First-principles data

Calculations on InAlSrGe2O8 (P3) with PBEsol yield a mean atomic volume of 15.8 Å^3/atom. Calculations on the (001) surface of Ca4IrCu intermetallic (C2/c) (5.3 Å thick) with HISS yield a computed band-gap energy of 0.00 eV. With HSE06, we obtain for V_Co[0] (16-fold site) in HfCo5 intermetallic (F-43m) (simulation box of 24 atoms) (remark: doubtful: the run may have ended in a false, metastable or unconverged electronic or spin state) a spin polarisation near the Fermi level of -4.94 %, a total spin moment per cell of 29.02 Bohr magnetons and a largest local magnetic moment (spin contribution) of 1.908 Bohr magnetons. With HSE06, we obtain for Zn_Ga in HfCuGaAl intermetallic (Pmmm) (1-in-8 replacement) a ΔE_sub of 0.64 eV.